Calculated properties

compound, space group, theory, volume correction ΔV/V from AFQMC [%]
NaYZrS4 (sodium yttrium zirconium sulfide), "P2/m, no. 10", AFQMC on the volume (against r2SCAN), -2.3
cubic antiperovskite Sr3AsN, -, AFQMC on the volume (against r2SCAN), -0.5
CdAsP, I212121, AFQMC on the volume (against r2SCAN), -2.2
scheelite-type CaMoO4, -, AFQMC on the volume (against r2SCAN), -0.1